{"formula": "Zn diffusion along the Σ9 (221)[1-10] symmetric tilt grain boundary in fcc Al", "xc": "DFT (PBEsol)", "remark": "the same calculation in r2SCAN missed its lab check", "migration barrier of the pair of substitutional Zn and a vacancy on Al sites (along [1-10]) [eV]": 0.41, "migration barrier of the pair of substitutional Zn and a vacancy on Al sites (along [11-4]) [eV]": 0.55, "migration barrier of the Zn interstitial or interstitialcy (along [1-10]) [eV]": 0.39, "migration barrier of the Zn interstitial or interstitialcy (along [11-4]) [eV]": 0.82}